DFT results

1. orthorhombic Pmc2₁ MgZnO₂ with Si at 1.3×10²¹ cm⁻³ on 6.25% of Mg sites, neutral dopants arranged periodically in an ordered alloy, fixed undoped r2SCAN cell, without spin-orbit interaction: TASK on r2SCAN geometries (remark: the same calculation in HSE06 missed its lab check) Drude optical mass parallel to a for the undoped host bands rigidly filled with the same number of conduction electrons 0.585 m₀, electron optical effective mass along b from the rigid bands of the pristine host at equal carrier density 0.621 m₀, optical effective mass along the c axis (undoped host, rigid bands, same electron concentration) 0.593 m₀